Calculated properties

| Compound | Space group | System | Theory | Remark | Surface energy [J/m²] |
|---|---|---|---|---|---|
| Sc3RuSi3(103) surface | Pnma, no. 62 | - | r2SCAN | - | 1.66 |
| Ca2Ni3O8 | C2/m | (110) surface, no spin | r2SCAN+U | - | 1.43 |
| Ta8W(100) surface | I4/mmm, no. 139 | - | r2SCAN+rVV10 | - | 3.00 |
| InSn2S4 | Cmmm | (310) surface | r2SCAN+rVV10 | - | 0.28 |
| HgAuSeF(211) surface | Pmma, no. 51 | - | r2SCAN | perhaps lowered by a distortion | 0.10 |
| AgCu2PS4(001) surface | I-42m, no. 121 | - | r2SCAN | - | 0.36 |
| wakefieldite (yttrium orthovanadate) | - | (100) facet | r2SCAN | - | 0.64 |
| Heusler Pd2ZrAl(111) surface | Fm-3m, no. 225 | - | r2SCAN | - | 1.68 |
| PbTe3(10-1) surface | P21/m, no. 11 | - | r2SCAN+rVV10 | - | 0.26 |
| BeSiP2(102) surface | I-42d, no. 122 | - | r2SCAN | - | 1.27 |
| SrTa4O11(11-22) surface | P6322, no. 182 | - | r2SCAN | - | 1.27 |
| HfSb2 (hafnium diantimonide) | P4/nmm, no. 129 | (111) facet | r2SCAN+rVV10 | - | 0.78 |